| Crystal | Space group | Functional | Maximum polar LO phonon wavenumber [cm⁻¹] |
|---|---|---|---|
| Y4Al2O9 | P21/c | DFT (r2SCAN) | 926 |
| SrCaZnSb$_2$ (strontium calcium zinc antimonide) | Cmc2$_1$ | r2SCAN and r2SCAN+rVV10 | 243 |
| As1 Li1 Mg1 O4 | Pnma | DFT (r2SCAN) | 922 |
| SnCuLa3Se7 | P63 | r2SCAN and r2SCAN+rVV10 | 269 |
| BaSc$_2$F$_8$ (barium scandium fluoride) | C2/m | DFT (r2SCAN) | 546 |
| Ag1 B2 O6 Sr2 | C2/m | r2SCAN and HSE06 | 1415 |
| K$_2$Zn$_3$O$_4$ (potassium zinc oxide) | C2/c | DFT (r2SCAN) | 611 |
| As1 Br1 Hg3 Se4 | P6$_3$mc | r2SCAN and r2SCAN+rVV10 | 272 |